Relaxed structures from a DFT study of Al on Si's site near the interface of SiO2 on the polar faces of Al0.25Ga0.75N

They can include metastable forms and reference structures, such as a clean host or a free molecule. Learned potentials proposed many of the starting structures, and made any amorphous part.

A periodic cell (Al21Ga59H6N75O73Si32, charge -1), relaxed in r2SCAN:
266
Lattice="11.4786 0 0 -0.4415 11.4701 0 0.8757 -0.6175 24.9292" pbc="T T T"
N 8.508 7.163 0.476
N 2.307 8.828 0.454
N 4.637 11.054 0.589
N 9.416 4.146 0.685
N 6.249 4.884 0.749
N 3.302 5.705 0.732
N 0.171 6.436 0.716
N 5.43 7.922 0.693
N 10.768 9.558 0.848
N 7.801 10.318 0.842
N 1.896 0.41 0.866
N 10.389 1.123 0.928
N 7.238 1.896 0.867
N 1.046 3.386 0.855
N 4.143 2.686 0.952
Ga 10.304 7.706 1.239
Ga 4.105 9.293 1.227
Ga 3.759 0.839 1.323
Ga 8.042 5.398 1.255
Ga 1.931 7.024 1.283
Ga 7.234 8.505 1.305
Al 1.065 10.061 1.291
Ga 6.806 0.076 1.356
Ga 9.027 2.383 1.41
Ga 2.798 3.964 1.443
Ga 11.166 4.691 1.352
Al 5.029 6.164 1.387
Al 9.5 10.847 1.446
Al 0.609 1.648 1.465
Ga 5.92 3.16 1.505
N 8.049 5.446 3.242
N 10.291 7.72 3.216
N 4.121 9.226 3.224
N 1.118 9.983 3.203
N 6.789 0.087 3.302
N 3.74 0.853 3.291
N 0.644 1.643 3.325
N 8.991 2.404 3.35
N 11.187 4.688 3.293
N 5.019 6.217 3.284
N 1.989 7.015 3.263
N 7.174 8.482 3.254
N 9.463 10.794 3.314
N 5.922 3.203 3.414
N 2.823 3.997 3.372
Ga 1.964 0.325 3.897
Ga 10.343 1.124 3.941
Ga 9.409 4.209 3.935
Al 6.333 4.975 3.928
Al 3.275 5.751 3.925
Ga 0.183 6.482 3.89
Ga 8.531 7.221 3.898
Al 5.438 7.989 3.875
Al 2.398 8.763 3.896
Ga 10.802 9.501 3.879
Ga 7.677 10.273 3.92
Ga 4.588 11.02 3.932
Ga 7.226 1.873 3.974
Ga 4.136 2.651 3.962
Ga 1.045 3.433 3.965
N 1.953 0.337 5.836
N 6.338 4.977 5.818
N 3.246 5.769 5.823
N 8.543 7.248 5.845
N 5.428 8.033 5.783
N 2.424 8.748 5.814
N 10.801 9.516 5.821
N 10.34 1.119 5.868
N 7.21 1.845 5.904
N 4.128 2.652 5.896
N 1.011 3.447 5.891
N 9.464 4.22 5.877
N 0.214 6.457 5.857
N 7.641 10.315 5.868
N 4.614 11.012 5.891
Al 6.782 0.093 6.488
Ga 3.711 0.841 6.504
Ga 0.638 1.621 6.497
Ga 9.001 2.401 6.469
Ga 5.914 3.191 6.501
Ga 2.798 3.971 6.474
Al 11.206 4.709 6.473
Ga 8.094 5.464 6.52
Ga 5.026 6.253 6.521
Al 1.951 7.006 6.456
Ga 10.327 7.743 6.469
Ga 7.194 8.512 6.497
Al 4.154 9.259 6.479
Ga 1.084 10.028 6.499
Ga 9.451 10.785 6.453
N 6.78 0.119 8.373
N 3.68 0.889 8.45
N 0.675 1.578 8.435
N 8.999 2.392 8.383
N 5.88 3.231 8.449
N 2.829 3.942 8.401
N 11.212 4.692 8.353
N 1.961 7.008 8.354
N 10.305 7.766 8.403
N 7.159 8.488 8.449
N 4.199 9.241 8.386
N 9.458 10.779 8.377
N 8.047 5.439 8.463
N 5.076 6.253 8.506
N 1.096 10.089 8.459
Al 4.125 2.683 8.95
Ga 10.332 1.106 8.992
Ga 7.225 1.912 9.034
Ga 1.054 3.401 9.048
Ga 9.442 4.176 9.024
Ga 0.166 6.491 8.987
Ga 7.677 10.293 8.999
Al 1.973 0.359 9.108
Al 6.33 4.958 9.145
Ga 3.277 5.717 9.068
Ga 8.539 7.238 9.085
Ga 2.425 8.789 9.057
Ga 10.787 9.538 9.084
Ga 4.584 11.052 9.052
Al 5.45 8.018 9.162
N 4.088 2.733 10.776
N 10.32 1.128 10.893
N 9.462 4.114 10.93
N 0.21 6.527 10.909
N 7.701 10.304 10.906
N 7.27 1.927 10.982
N 1.013 3.328 10.983
N 3.211 5.754 11.038
N 8.557 7.22 11.004
N 2.453 8.756 11.019
N 10.788 9.565 11.032
N 4.575 11.053 11.007
N 1.99 0.375 11.056
N 6.321 4.936 11.109
N 5.411 8.075 11.122
Al 1.918 7.02 11.347
Ga 6.812 0.124 11.543
Ga 3.814 0.997 11.533
Ga 11.23 4.699 11.521
Ga 9.437 10.829 11.536
Al 0.572 1.563 11.582
Al 9.034 2.381 11.557
Ga 5.821 3.085 11.575
Ga 7.265 8.526 11.639
Ga 2.769 3.911 11.653
Ga 8.176 5.411 11.651
Ga 10.326 7.755 11.745
Ga 1.082 10.024 11.724
Ga 4.985 6.241 11.806
Al 4.115 9.373 11.802
O 5.046 1.955 13.002
O 11.707 1.088 13.22
H 2.82 3.803 13.169
O 6.927 -0.183 13.306
O 9.238 2.122 13.255
O 11.409 5.096 13.277
H 10.382 7.789 13.26
O 8.702 5.236 13.368
O 7.633 8.844 13.4
O 1.144 9.414 13.45
O 3.733 9.718 13.526
O 4.871 6.118 13.635
O 9.12 11.027 13.65
Si 10.265 1.095 13.945
Si 7.562 10.326 14.009
Si 10.091 5.212 14.18
Si 2.443 9.089 14.348
O 2.827 7.506 14.461
Si 5.152 2.302 14.606
O 6.274 3.52 14.649
Si 3.913 6.368 14.909
O 3.648 2.664 15.107
O 10.119 3.976 15.215
O 2.902 5.141 15.249
O 10.112 6.516 15.175
O 5.64 1.109 15.525
O 10.515 1.418 15.511
O 7.077 10.335 15.539
O 1.074 3.145 15.744
Si 2.611 3.667 15.828
O 7.672 5.692 15.8
Si 7.014 4.184 15.941
O 2.099 9.504 15.902
Si 10.974 2.905 16.031
Al 5.579 11.014 15.975
Si 8.923 6.693 16.232
O 4.807 6.698 16.285
O 8.708 8.3 16.462
O 8.001 3.107 16.644
O 11.04 9.622 16.605
O 5.795 4.388 16.995
Si 1.079 9.347 17.155
O 4.618 10.409 17.246
Si 9.571 9.416 17.273
O 2.913 3.712 17.397
O 8.763 10.809 17.535
O 10.463 3.033 17.581
Si 5.44 5.859 17.567
O 9.359 6.165 17.704
O 1.116 7.876 17.906
Si 8.882 2.996 18.009
O 1.471 10.474 18.281
O 6.79 6.353 18.396
Si 3.086 4.558 18.738
O 4.292 5.644 18.677
Si 8.43 0.005 18.817
O 8.605 1.603 18.768
O 9.902 8.933 18.793
Si 4.837 10.856 18.776
O 6.872 -0.336 18.854
Si 8.282 5.81 18.86
O 8.389 4.189 19.013
O 1.766 5.46 19.023
O 4.532 0.808 19.106
Si 1.339 7.006 19.279
Si 1.688 -0.416 19.785
O 3.441 3.381 19.782
O 4.403 9.638 19.781
O 2.139 1.128 19.971
Si 3.631 1.796 20.047
O 2.536 7.736 20.085
Si 9.921 9.862 20.13
O 8.785 6.519 20.225
O 11.48 6.873 20.212
O 8.626 10.821 20.162
O 11.178 10.869 20.193
Si 3.232 9.043 20.733
O 2.119 10.213 20.855
Si 10.087 7.128 20.987
O 9.942 8.724 21.265
O 4.385 1.862 21.474
O 5.823 -0.284 22.074
O 3.648 8.625 22.256
O 10.042 6.447 22.492
Si 5.279 1.133 22.576
O 6.157 8.621 23.165
O 5.346 4.148 23.252
O 11.471 4.301 23.279
O 1.544 7.313 23.262
O 6.474 1.913 23.358
O 10.234 1.911 23.375
O 8.785 4.081 23.384
O 2.758 4.692 23.353
O 7.398 6.239 23.401
O 1.572 0.873 23.496
O 4.692 6.584 23.546
Ga 6.037 10.36 23.53
O 8.224 -0.574 23.563
O 8.746 8.32 23.575
Si 2.702 8.369 23.565
O 10.359 10.338 23.605
O 4.156 0.636 23.719
Ga 7.026 3.696 23.732
Ga 1.2 5.569 23.692
Si 8.957 6.732 23.661
O 2.019 9.856 23.68
Si 10.221 3.455 23.797
Si 6.155 7.222 23.848
Ga 11.306 0.58 23.879
Si 4.211 5.055 23.862
Si 2.741 -0.062 24.034
Si 8.887 9.849 23.998
H 8.074 1.25 24.771
H 1.955 2.76 24.759
H 11.59 9.033 24.756
H 5.1 2.11 24.867

A periodic cell (Al21Ga59H6N75O73Si32, net moment 1 μB), relaxed in r2SCAN:
266
Lattice="11.4786 0 0 -0.4415 11.4701 0 0.8757 -0.6175 24.9292" pbc="T T T"
N 8.498 7.167 0.484
N 2.295 8.829 0.458
N 4.627 11.055 0.588
N 9.405 4.148 0.691
N 3.295 5.71 0.731
N 0.161 6.436 0.718
N 5.423 7.926 0.691
N 6.242 4.888 0.753
N 7.79 10.317 0.844
N 1.883 0.409 0.877
N 10.377 1.125 0.933
N 7.228 1.897 0.871
N 1.037 3.387 0.856
N 10.756 9.557 0.853
N 4.136 2.691 0.958
Ga 10.294 7.706 1.234
Ga 4.096 9.294 1.218
Ga 6.796 0.076 1.349
Ga 3.75 0.841 1.31
Ga 11.156 4.691 1.347
Ga 8.034 5.401 1.255
Ga 1.921 7.024 1.277
Ga 7.225 8.507 1.304
Al 1.053 10.061 1.291
Ga 9.017 2.384 1.409
Ga 2.789 3.967 1.435
Al 5.022 6.169 1.381
Al 9.488 10.848 1.442
Al 0.597 1.65 1.464
Ga 5.914 3.163 1.504
N 8.043 5.448 3.247
N 10.281 7.72 3.217
N 4.114 9.225 3.224
N 1.109 9.983 3.208
N 6.783 0.086 3.303
N 3.734 0.853 3.288
N 0.634 1.643 3.328
N 11.177 4.687 3.294
N 5.014 6.218 3.283
N 1.98 7.012 3.264
N 7.168 8.482 3.258
N 9.452 10.793 3.315
N 8.982 2.403 3.355
N 5.918 3.204 3.418
N 2.815 3.996 3.369
Ga 1.959 0.327 3.881
Ga 10.333 1.122 3.934
Ga 4.13 2.651 3.949
Ga 9.399 4.209 3.929
Al 6.328 4.976 3.923
Al 3.271 5.748 3.912
Ga 0.171 6.482 3.878
Ga 8.523 7.222 3.896
Al 5.432 7.988 3.867
Al 2.391 8.761 3.887
Ga 10.79 9.5 3.867
Ga 7.669 10.272 3.918
Ga 4.582 11.02 3.919
Ga 7.218 1.87 3.97
Ga 1.039 3.434 3.953
N 1.951 0.342 5.829
N 6.337 4.977 5.821
N 3.245 5.76 5.817
N 5.427 8.03 5.782
N 2.417 8.742 5.815
N 10.789 9.515 5.816
N 10.332 1.114 5.87
N 7.204 1.84 5.908
N 4.127 2.651 5.891
N 1.007 3.447 5.886
N 9.454 4.217 5.878
N 0.198 6.455 5.854
N 8.537 7.249 5.852
N 7.636 10.311 5.878
N 4.611 11.01 5.887
Al 1.939 6.988 6.423
Al 6.777 0.088 6.487
Ga 3.713 0.841 6.483
Ga 0.63 1.623 6.477
Ga 8.995 2.399 6.46
Ga 5.911 3.189 6.489
Ga 2.795 3.962 6.455
Al 11.196 4.702 6.456
Ga 8.092 5.467 6.518
Ga 5.024 6.252 6.505
Ga 10.318 7.747 6.465
Ga 7.188 8.509 6.499
Al 4.154 9.258 6.456
Ga 1.07 10.034 6.463
Ga 9.446 10.781 6.452
N 11.2 4.677 8.344
N 1.944 6.967 8.326
N 6.776 0.11 8.384
N 3.691 0.89 8.44
N 0.668 1.581 8.423
N 8.996 2.387 8.381
N 5.882 3.232 8.447
N 2.828 3.925 8.396
N 10.298 7.778 8.415
N 4.196 9.237 8.371
N 1.086 10.099 8.428
N 9.46 10.77 8.388
N 8.051 5.448 8.473
N 5.075 6.253 8.505
N 7.149 8.484 8.466
Al 4.135 2.678 8.939
Ga 2.4 8.765 8.931
Ga 10.328 1.102 8.984
Ga 7.225 1.91 9.025
Ga 1.048 3.396 9.026
Ga 9.432 4.17 9.017
Ga 3.287 5.696 9.03
Ga 0.14 6.472 8.953
Ga 7.68 10.287 9.004
Ga 4.578 11.045 9.04
Al 1.977 0.371 9.061
Al 6.335 4.957 9.135
Ga 8.535 7.247 9.103
Ga 10.801 9.546 9.092
Al 5.437 8.016 9.16
N 4.098 2.74 10.782
N 10.324 1.121 10.887
N 9.455 4.108 10.93
N 0.175 6.497 10.88
N 2.389 8.69 10.859
N 7.716 10.297 10.914
N 2.012 0.399 11.003
N 7.274 1.92 10.974
N 1.006 3.322 10.981
N 3.218 5.728 11.024
N 8.557 7.249 11.044
N 4.55 11.03 11.03
N 6.332 4.939 11.1
N 10.851 9.588 11.09
Al 1.895 6.969 11.218
N 5.36 8.087 11.159
Ga 6.814 0.114 11.532
Ga 3.822 1.007 11.533
Ga 11.213 4.684 11.526
Al 0.576 1.547 11.56
Al 9.039 2.371 11.559
Ga 5.845 3.088 11.58
Ga 2.767 3.905 11.615
Ga 1.204 10.058 11.623
Ga 9.449 10.835 11.572
Ga 8.177 5.418 11.656
Ga 10.348 7.755 11.747
Ga 7.238 8.55 11.685
Al 3.955 9.351 11.691
Ga 4.991 6.227 11.809
O 5.079 1.962 13.004
O 2.571 9.794 13.088
O 11.767 1.031 13.198
H 2.776 3.77 13.16
O 7.013 -0.064 13.291
O 9.333 2.156 13.251
O 11.412 5.113 13.273
H 10.558 7.846 13.264
O 8.726 5.245 13.365
O 7.62 8.919 13.432
O 4.946 6.009 13.628
O 9.167 11.05 13.657
Si 10.332 1.107 13.948
Si 7.576 10.41 14.043
Si 10.106 5.228 14.2
O 3.142 7.65 14.482
Si 5.194 2.296 14.618
Si 2.992 9.261 14.639
O 6.356 3.469 14.69
O 4.43 9.908 14.743
Si 4.055 6.369 14.929
O 3.683 2.757 15.038
O 10.15 4.003 15.241
O 2.924 5.233 15.236
O 10.107 6.552 15.166
O 10.609 1.447 15.5
O 5.582 1.096 15.577
O 7.093 10.5 15.562
O 1.124 3.219 15.729
Si 2.654 3.746 15.817
O 7.729 5.632 15.83
O 1.923 9.524 15.83
Al 5.386 10.86 15.838
Si 11.033 2.936 16.041
Si 7.087 4.119 16
O 4.944 6.637 16.303
Si 8.938 6.683 16.264
O 8.654 8.279 16.503
O 10.955 9.633 16.634
O 8.085 3.053 16.694
O 5.871 4.327 17.056
Si 0.999 9.373 17.166
Si 9.5 9.402 17.333
O 3.004 3.753 17.372
O 4.682 10.476 17.372
O 10.55 3.035 17.595
Si 5.532 5.808 17.613
O 8.691 10.778 17.621
O 9.429 6.162 17.718
O 1.093 7.909 17.912
Si 8.977 2.97 18.057
O 1.438 10.512 18.256
O 6.873 6.315 18.43
Si 3.124 4.584 18.736
O 4.36 5.637 18.705
O 9.878 8.905 18.836
Si 8.442 0.018 18.925
O 8.74 1.597 18.853
Si 8.371 5.793 18.892
Si 4.877 10.932 18.886
O 8.49 4.177 19.043
O 1.806 5.5 18.959
O 6.879 -0.211 19.071
O 4.514 0.858 19.172
Si 1.366 7.029 19.273
Si 1.678 -0.398 19.778
O 3.398 3.408 19.798
O 4.436 9.684 19.855
O 2.108 1.149 19.987
Si 3.591 1.83 20.093
O 2.576 7.758 20.058
O 11.537 6.857 20.241
Si 9.935 9.843 20.171
O 8.641 10.792 20.249
O 11.174 10.872 20.185
O 8.854 6.507 20.255
Si 3.24 9.064 20.744
O 2.109 10.219 20.837
Si 10.15 7.117 21.024
O 10.02 8.711 21.306
O 4.326 1.901 21.531
O 5.806 -0.252 22.078
O 3.629 8.638 22.272
O 10.075 6.442 22.531
Si 5.252 1.154 22.598
O 5.346 4.166 23.246
O 6.152 8.629 23.16
O 11.478 4.276 23.288
O 1.527 7.313 23.267
O 6.451 1.927 23.382
O 10.207 1.907 23.387
O 8.782 4.093 23.389
O 2.753 4.699 23.352
O 7.397 6.244 23.4
O 1.56 0.88 23.507
O 4.686 6.595 23.548
Ga 6.025 10.369 23.518
O 8.212 -0.569 23.57
O 8.74 8.321 23.572
Si 2.681 8.372 23.572
O 10.349 10.34 23.617
O 4.145 0.627 23.745
Ga 7.021 3.71 23.732
Ga 1.189 5.566 23.689
Si 8.957 6.733 23.668
O 1.991 9.857 23.693
Si 10.212 3.452 23.801
Si 6.152 7.229 23.841
Ga 11.292 0.583 23.879
Si 4.205 5.065 23.857
Si 2.723 -0.063 24.044
Si 8.875 9.849 23.998
H 8.066 1.253 24.775
H 1.942 2.759 24.76
H 11.578 9.034 24.76
H 5.106 2.119 24.874

A periodic cell (Al21Ga59H6N75O73Si32, charge +1), relaxed in r2SCAN:
266
Lattice="11.4786 0 0 -0.4415 11.4701 0 0.8757 -0.6175 24.9292" pbc="T T T"
N 8.502 7.161 0.48
N 2.299 8.822 0.454
N 4.631 11.049 0.588
N 9.41 4.142 0.69
N 3.301 5.702 0.728
N 0.165 6.429 0.714
N 5.426 7.921 0.686
N 6.247 4.884 0.75
N 7.793 10.311 0.843
N 1.889 0.403 0.873
N 10.382 1.118 0.933
N 7.232 1.891 0.87
N 1.041 3.381 0.855
N 10.759 9.55 0.853
N 4.138 2.682 0.951
Ga 10.298 7.698 1.23
Ga 4.098 9.286 1.215
Ga 6.802 0.069 1.348
Ga 3.753 0.833 1.31
Ga 11.161 4.685 1.344
Ga 8.04 5.396 1.253
Ga 1.924 7.018 1.273
Ga 7.228 8.501 1.3
Al 1.056 10.054 1.286
Ga 9.023 2.377 1.406
Ga 2.793 3.961 1.432
Al 5.026 6.165 1.379
Al 9.492 10.841 1.439
Al 0.602 1.643 1.46
Ga 5.917 3.158 1.497
N 8.047 5.442 3.246
N 10.285 7.714 3.216
N 4.117 9.219 3.222
N 1.112 9.977 3.206
N 6.786 0.08 3.303
N 3.738 0.847 3.287
N 0.637 1.637 3.327
N 11.181 4.682 3.293
N 5.018 6.212 3.281
N 1.983 7.006 3.263
N 7.171 8.476 3.256
N 9.456 10.787 3.315
N 8.986 2.396 3.355
N 5.921 3.198 3.413
N 2.819 3.989 3.367
Ga 1.962 0.32 3.877
Ga 10.337 1.115 3.931
Ga 4.134 2.645 3.944
Ga 1.043 3.427 3.949
Ga 9.403 4.202 3.924
Al 6.33 4.97 3.919
Al 3.274 5.742 3.909
Ga 0.175 6.476 3.873
Ga 8.527 7.216 3.892
Al 5.436 7.983 3.864
Al 2.394 8.755 3.883
Ga 10.795 9.493 3.863
Ga 7.673 10.264 3.914
Ga 4.585 11.012 3.916
Ga 7.221 1.864 3.965
N 1.952 0.337 5.828
N 6.338 4.97 5.82
N 3.247 5.755 5.816
N 5.429 8.024 5.781
N 2.418 8.738 5.814
N 10.791 9.51 5.816
N 10.334 1.108 5.87
N 7.205 1.834 5.906
N 4.129 2.646 5.888
N 1.01 3.441 5.885
N 9.456 4.211 5.878
N 0.199 6.451 5.854
N 8.539 7.244 5.853
N 7.638 10.305 5.878
N 4.612 11.005 5.886
Ga 2.799 3.957 6.45
Al 1.942 6.983 6.42
Ga 9.447 10.775 6.448
Al 6.778 0.082 6.482
Ga 3.715 0.836 6.478
Ga 0.632 1.618 6.473
Ga 8.995 2.393 6.455
Ga 5.913 3.183 6.484
Al 11.199 4.698 6.45
Ga 8.093 5.46 6.511
Ga 5.025 6.247 6.501
Ga 10.32 7.742 6.459
Ga 7.188 8.503 6.495
Al 4.155 9.253 6.454
Ga 1.072 10.028 6.46
N 11.201 4.675 8.344
N 1.945 6.964 8.326
N 6.777 0.104 8.383
N 3.691 0.886 8.437
N 0.668 1.578 8.421
N 8.996 2.382 8.379
N 5.882 3.226 8.444
N 2.828 3.921 8.394
N 10.297 7.777 8.416
N 4.196 9.232 8.371
N 1.085 10.095 8.428
N 9.46 10.766 8.389
N 8.051 5.444 8.47
N 5.075 6.248 8.504
N 7.15 8.479 8.467
Al 4.136 2.672 8.936
Ga 0.144 6.469 8.945
Ga 2.401 8.762 8.932
Ga 10.331 1.098 8.982
Ga 7.225 1.905 9.021
Ga 1.052 3.391 9.021
Ga 9.434 4.165 9.011
Ga 3.288 5.692 9.028
Ga 7.681 10.283 9.003
Ga 4.575 11.04 9.037
Al 1.979 0.367 9.059
Al 6.333 4.951 9.131
Ga 8.536 7.241 9.095
Ga 10.804 9.543 9.091
Al 5.435 8.011 9.16
N 4.092 2.739 10.782
N 10.321 1.118 10.885
N 9.454 4.104 10.925
N 0.167 6.503 10.879
N 2.386 8.69 10.861
N 7.716 10.291 10.915
N 2.01 0.4 11.001
N 7.27 1.915 10.971
N 1.001 3.322 10.976
N 3.213 5.726 11.022
N 8.552 7.247 11.042
N 4.546 11.027 11.027
N 6.329 4.933 11.097
N 10.849 9.59 11.099
Al 1.894 6.97 11.221
N 5.358 8.084 11.16
Ga 6.803 0.112 11.526
Ga 3.819 1.006 11.538
Ga 11.211 4.683 11.521
Al 0.574 1.547 11.56
Al 9.032 2.367 11.562
Ga 5.84 3.084 11.584
Ga 2.764 3.905 11.617
Ga 1.208 10.063 11.63
Ga 9.443 10.835 11.587
Ga 8.164 5.413 11.652
Ga 10.34 7.753 11.73
Ga 7.228 8.547 11.689
Al 3.952 9.352 11.698
Ga 4.985 6.224 11.811
O 5.078 1.95 13
O 2.571 9.805 13.086
O 11.762 1.024 13.194
H 2.757 3.768 13.158
O 7.016 -0.084 13.279
O 9.332 2.155 13.25
O 11.407 5.121 13.264
H 10.514 7.851 13.263
O 8.723 5.231 13.355
O 7.63 8.915 13.431
O 4.947 6.006 13.627
O 9.166 11.049 13.659
Si 10.332 1.108 13.952
Si 7.578 10.404 14.051
Si 10.104 5.224 14.196
O 3.143 7.652 14.458
Si 5.187 2.292 14.62
Si 2.991 9.262 14.637
O 6.352 3.464 14.679
O 4.432 9.904 14.737
Si 4.051 6.372 14.925
O 3.676 2.767 15.024
O 10.098 6.56 15.144
O 10.151 4.007 15.24
O 2.917 5.239 15.229
O 10.61 1.452 15.501
O 5.568 1.092 15.574
O 7.086 10.505 15.561
O 1.122 3.226 15.725
Si 2.652 3.753 15.814
O 7.727 5.634 15.807
O 1.923 9.52 15.825
Al 5.376 10.862 15.838
Si 11.035 2.94 16.045
Si 7.082 4.12 15.989
O 4.938 6.646 16.297
Si 8.928 6.688 16.252
O 8.651 8.284 16.486
O 10.953 9.631 16.623
O 8.083 3.058 16.684
O 5.866 4.335 17.041
Si 0.996 9.371 17.161
Si 9.499 9.403 17.324
O 3.006 3.759 17.367
O 4.663 10.473 17.371
O 10.547 3.044 17.594
Si 5.528 5.815 17.606
O 8.689 10.78 17.608
O 9.425 6.162 17.701
O 1.09 7.907 17.903
Si 8.972 2.976 18.051
O 1.433 10.508 18.252
O 6.874 6.322 18.414
Si 3.124 4.59 18.732
O 4.361 5.641 18.701
O 8.74 1.6 18.842
O 9.873 8.905 18.827
Si 8.44 0.021 18.911
Si 8.369 5.796 18.881
Si 4.871 10.94 18.88
O 6.873 -0.199 19.049
O 8.483 4.181 19.035
O 1.806 5.505 18.958
O 4.507 0.866 19.16
Si 1.365 7.034 19.267
Si 1.668 -0.397 19.771
O 3.395 3.413 19.795
O 4.44 9.701 19.867
O 2.095 1.152 19.97
O 2.577 7.769 20.047
Si 3.575 1.834 20.078
O 8.855 6.508 20.244
O 11.538 6.867 20.238
Si 9.925 9.842 20.163
O 8.63 10.791 20.236
O 11.166 10.868 20.182
Si 3.234 9.071 20.743
O 2.107 10.23 20.835
Si 10.147 7.12 21.017
O 10.006 8.712 21.301
O 4.309 1.884 21.52
O 5.855 -0.236 22.068
O 3.627 8.647 22.271
O 10.077 6.441 22.525
Si 5.242 1.152 22.584
O 5.352 4.157 23.24
O 6.145 8.625 23.155
O 11.485 4.266 23.285
O 1.535 7.299 23.26
O 6.433 1.941 23.368
O 10.205 1.897 23.392
O 8.793 4.09 23.383
O 2.757 4.682 23.353
O 7.399 6.233 23.398
O 1.567 0.876 23.508
O 4.692 6.581 23.537
Ga 6.028 10.36 23.526
O 8.213 -0.573 23.573
O 8.732 8.315 23.572
Si 2.679 8.366 23.569
O 10.352 10.332 23.618
O 4.155 0.59 23.726
Ga 7.035 3.734 23.73
Ga 1.194 5.555 23.683
Si 8.96 6.728 23.663
O 1.976 9.845 23.697
Si 10.219 3.444 23.799
Si 6.154 7.224 23.836
Ga 11.297 0.576 23.873
Si 4.206 5.056 23.857
Si 2.722 -0.077 24.041
Si 8.877 9.843 23.997
H 8.081 1.245 24.773
H 1.945 2.753 24.759
H 11.581 9.027 24.76
H 5.106 2.111 24.867
